Simulation summary

HSE06 hybrid DFT gives MnAuAg (I4mm) a density of states within about 0.2 eV of the Fermi energy of 0.295 states/eV per atom, a spin polarisation of the electronic states near the Fermi level of -20.91 % and a maximum local spin moment of 4.351 μB.

r²SCAN-L predicts that a (001)-oriented intermetallic Ti2Rh surface (I4/mmm) (t_film = 9.7 Å) has a density of states within about 0.2 eV of the Fermi energy of 1.501 states/eV per atom.

BLYP+D3 gives a neutral vacancy on the Bi sublattice (VBi) (site 1 of 3) in bismuth sulfide Bi2S3 (P-1) (30-atom supercell, Bi-rich conditions) (remark: doubtful: it includes the strain energy of another functional's geometry) a defect formation energy of 2.85 eV.

DFT-LDA gives the (10-10) surface of Os2B3 (P63/mmc) (7.6 Å film) a density of states within about 0.2 eV of the Fermi energy of 0.328 states/eV per atom.

r2SCAN meta-GGA gives LiCdPSe4 (I-4) an enthalpy of formation of -0.60 eV atom⁻¹.

HSE06 hybrid DFT gives Ru at the Mo position (RuMo) in β-MoB2 (substitution level 1/8) a substitution energy of 1.04 eV.

GGA-PBEsol predicts that a neutral native Bi interstitial (Bi(i)) in calcium bismuth arsenide Ca2BiAs (P4/mmm) (32-atom cell, chemical potentials of the pure elements) (remark: doubtful) has a defect formation energy of 2.27 eV.

GGA-PBEsol predicts that a (001) film of NbV6Mo2 (about 9 Å thick (on the ordered crystal's own axes)) has a density of states within about 0.2 eV of the Fermi energy of 1.382 states/eV per atom.

HSE06 hybrid DFT predicts that Ga at the Hg position (GaHg) (site 1 of 3) in magnesium mercury zinc telluride MgHg3Zn2Te6 (P3m1) (substitution level 1/9) has a calculated maximum gap around the Fermi energy of 0.506 eV and a calculated gap between the highest occupied and lowest unoccupied levels of 0.000 eV.

HSE06 hybrid DFT predicts that the (11-20) surface of CaSnTeO6 (P312) (5.3 Å film) has an E_surf of 1.32 J m⁻².

r2SCAN meta-GGA predicts that a neutral vacancy on the N sublattice (VN) (site 3 of 4) in ordered Sc0.625In0.375N (Pmmm) (32-atom cell, chemical potentials of the pure elements) has a defect formation energy of 3.17 eV.

DD-PBE0 predicts that W at the Hf position (WHf) in cotunnite HfO2 (substitution level 1/8) has a calculated gap between the highest occupied and lowest unoccupied levels of 2.337 eV, a net spin magnetic moment per cell of 2 μB and a maximum local spin moment of 1.037 μB.

DFT-LDA predicts that Br at the Cl position (BrCl) in sodium chromium chloride Na3CrCl6 (P-31c) (substitution level 1/24) has a net spin magnetic moment per cell of 12 μB and a maximum local spin moment of 3.155 μB.

HISS predicts that a (010)-oriented intermetallic Au4Cu2Zn3 surface (C2/m) (t_film = 7.6 Å) has an electron work function of 4.51 eV.

PBEsol+DMFT gives a (100) slab of calcium iron oxide Ca4FeO5 (I4/m) (t_film = 7.3 Å) a largest local d moment surviving at long times in the paramagnet of 3.863 μB and a largest instantaneous d-shell magnetic moment of 3.882 μB.

r²SCAN-L predicts that Se at the S position (SeS) in rubidium zinc sulfide Rb2Zn3S4 (Ibam) (substitution level 1/16) (remark: doubtful: it includes the strain energy of another functional's geometry) has a substitution energy of 0.27 eV.

MACE-MPA-0+D3(BJ) (machine-learned potential) gives Br at the I position (BrI) (3-fold site) in SrI2-type EuI2 (substitution level 1/16) a substitution energy of -0.47 eV.

r²SCAN+D3(BJ)-ATM predicts that the (001) surface of IrBiSe (P213) (12.6 Å film) has an electron affinity of 4.41 eV.

rVV10 predicts that TiNiAl6 (C2/m) (remark: doubtful: it includes the strain energy of another functional's geometry) has an enthalpy of formation of -0.28 eV atom⁻¹.

GGA-PBEsol predicts that substitutional Cd (CdMn) (site 3 of 4) in Mn (I-43m) (substitution level 1/29) (remark: doubtful: the cells may be in different spin or electronic states, so their differences needn't come from the stated change) has a substitution energy of 3.32 eV.

GGA-PBEsol predicts that a (100)-oriented Hf4ZrC2N3 surface (C2/m) (t_film = 9.3 Å) has an E_surf of 3.13 J m⁻².

GAM predicts that the (110) surface of LiCdBO3 (P-1) (4.4 Å film) (remark: doubtful: it includes the strain energy of another functional's geometry) has an E_surf of 0.78 J m⁻².

HSE06 hybrid DFT predicts that Tl at the Si position (TlSi) in SrSi2-type BaSi2 (substitution level 1/32) (remark: doubtful: it includes the strain energy of another functional's geometry) has a substitution energy of 0.94 eV.

r2SCAN meta-GGA gives Tl4Cr2F2I3Cl3 (C2) a mean shortest distance from Cl to any other atom of 2.412 Å and a mean shortest distance from I to any other atom of 3.054 Å.

GGA-PBEsol gives the lithium silver iodide LiAg5I6 (P31m) a calculated energy gap of 1.60 eV.

r2SCAN meta-GGA gives Ru substituting for W in WRh3 (P63/mmc) (1 in 6) a substitution energy of 1.43 eV.

GGA-PBEsol predicts that TaNbC2 (P4/mmm) has a density of states within about 0.4 eV of the Fermi energy of 0.335 states/eV per atom and a mixing energy relative to NbC and TaC in the Fm-3m structure of -2.113 meV per atom.

DFT-LDA predicts that a (100)-oriented AgCu2PSe4 surface (I-42m) (t_film = 8.6 Å) has an electron affinity of 4.47 eV.

HSE06 hybrid DFT gives Sn at the Ca position (SnCa) in calcium copper oxide Ca2CuO3 (Immm) (substitution level 1/10) a density of states within about 0.4 eV of the Fermi energy of 0.104 states/eV per atom.

r²SCAN+D3(BJ)-ATM+SOC gives a neutral H interstitial defect (H(i)) in intermetallic BaAu4In6 (P-6m2) (33-atom simulation cell) a density of states within about 0.4 eV of the Fermi energy of 0.339 states/eV per atom.

GFN1-xTB (tight binding) predicts that S substituting for Se (site 4 of 4) in Mo2RuSe4 (P-1) (1 in 16) has a calculated gap between the highest occupied and lowest unoccupied levels of 0.093 eV.

DFT-LDA predicts that a (11-20)-oriented V2CGe surface (R3m) (t_film = 8.8 Å) (remark: doubtful: it includes the strain energy of another functional's geometry) has an E_surf of 2.90 J m⁻².